| compound | system | functional | remark | average QTAIM atomic charge of Hf [e] |
|---|---|---|---|---|
| m-phase HfO2 (P21/c) with a tin content of 6.25% of all cations | in-plane lattice fixed to the polar phase's (001) plane at +2% biaxial strain, most stable orientation of this phase, one Hf30Sn2O64 special quasirandom structure | r2SCAN+rVV10 | - | 2.73 |
| Ca-doped tetragonal (P42/nmc) Hf0.5Zr0.5O2 with Ca on 6.25% of cation sites and compensating vacancies on 3.12% of O sites | in-plane lattice fixed to the polar phase's (001) plane at +2% biaxial strain, most stable orientation of this phase, one Hf15Zr15Ca2O62 special quasirandom structure | r2SCAN+rVV10 | the tetragonal cell is distorted, and is tetragonal only on average | 2.73 |